compound & space group & system & functional & result \\
\hline
Mg-Rh-Zn compound Mg$_2$Rh$_2$Zn & P4/mbm & neutral point defect Mg$_{Zn}$, 40-atom cell & DFT (r2SCAN) & average outward displacement of the defect's nearest neighbors 0.058 Å; largest atomic shift in the host crystal 0.059 Å \\
lanthanum aluminum antimonide (La$_6$AlSb$_2$) & P-62m & - & DFT (r2SCAN) & unit-cell edge length a 8.610 Å; c 4.575 Å; ρ 6.241 g/cm³; average nearest-neighbor distance 3.264 Å; minimum interatomic distance 3.117 Å \\